First-principles data

tetragonal lead hafnium oxide (PbHfO3) (space group P4mm) / GGA-PBEsol / lowest Γ-point phonon frequency excluding acoustic modes (imaginary reported as negative): -53.54 cm-1 / orientationally averaged electronic relative permittivity εr,∞: 6.119 / mean long-wavelength refractive index: 2.474 / birefringence n∥ − n⊥ relative to the optic axis: -0.075
ordered InTe0.5Se0.5, nanosheet, isotropic in-plane strain of +1.5% / PET-OMat-S (machine-learned potential) / lowest Γ-point phonon frequency excluding acoustic modes (imaginary reported as negative): 33.78 cm-1
hexagonal InCaAs (space group P63/mmc) / GGA-PBEsol / lowest Γ-point phonon frequency excluding acoustic modes (imaginary reported as negative): 35.14 cm-1
RuFeTe4 (space group P2/m), +1% uniaxial strain along [010] / MACE-MPA-0 (machine-learned potential) / lowest Γ-point phonon frequency excluding acoustic modes (imaginary reported as negative): 91.79 cm-1
tetragonal La2CH2 (space group I-4m2) / r²SCAN / lowest Γ-point phonon frequency excluding acoustic modes (imaginary reported as negative): -148.8 cm-1
hexagonal Hg2Na (space group P6/mmm) / GGA-PBE / lowest Γ-point phonon frequency excluding acoustic modes (imaginary reported as negative): 18.48 cm-1
GeSi5 (space group P31m) / PET-OMat-S (machine-learned potential) / lowest Γ-point phonon frequency excluding acoustic modes (imaginary reported as negative): 96.88 cm-1
SiGe (space group P-6m2), +1.6% uniaxial strain along [11-20], other dimensions held / PET-OMat-S (machine-learned potential) / lowest Γ-point phonon frequency excluding acoustic modes (imaginary reported as negative): 52.04 cm-1
trigonal GaAl2NP2 (space group P3m1), under 3 GPa / GGA-PBE / lowest Γ-point phonon frequency excluding acoustic modes (imaginary reported as negative): 82.49 cm-1
2H-AuAlO2 (space group P63/mmc) / optB88-vdW / lowest Γ-point phonon frequency excluding acoustic modes (imaginary reported as negative): 54.38 cm-1
ScGaN2 (space group R-3m) / LDA / lowest Γ-point phonon frequency excluding acoustic modes (imaginary reported as negative): 139.8 cm-1 / orientationally averaged electronic relative permittivity εr,∞: 8.889 / mean long-wavelength refractive index: 2.981 / birefringence n∥ − n⊥ relative to the optic axis: -0.062
AlScO3 (space group C2/m) / MACE-MPA-0 (machine-learned potential) / lowest Γ-point phonon frequency excluding acoustic modes (imaginary reported as negative): 117.2 cm-1